Calculated properties

wurtzite AlN (space group P63mc), Cr on Al's site, net spin 4 μB at charge -1 and 5 μB at charge -2 | r²SCAN (remark: such barriers missed their lab check, and real ones can be far lower) | classical electron-capture energy barrier from the crossing of the configuration-coordinate curves, initial charge -1 0.02 eV | Marcus barrier for electron capture in charge state -1 0.02 eV
Ru on the Si site at the coincidence interface between tetragonal MoSi2(110) and Ti-terminated TiN(111), solute coverage 1 atom per 0.71 nm², 4:9 coincidence cell, 0.1° rotation, TiN strained 0.9% and 0.6% | RPBE (remark: not checked against measurements; an idealized interface, with no sites tried inside the TiN) | energy of the solute at its most stable segregation site minus that on a substitutional site in bulk MoSi2 -2.39 eV